Calculated properties

r2SCAN run on TiN in Fm-3m, in shear on (111) along [-1-12], other stresses relaxed finished: distance between the Ti-N neighbours that the load stretches most (at 0% shear strain) = 2.116 Å, distance between the Ti-N neighbours that the load stretches most (at 1.4% shear strain) = 2.128 Å, distance between the Ti-N neighbours that the load stretches most (at 3.5% shear strain) = 2.148 Å, distance between the Ti-N neighbours that the load stretches most (at 7% shear strain) = 2.182 Å, distance between the Ti-N neighbours that the load stretches most (at 10.5% shear strain) = 2.219 Å, distance between the Ti-N neighbours that the load stretches most (at 14% shear strain) = 2.257 Å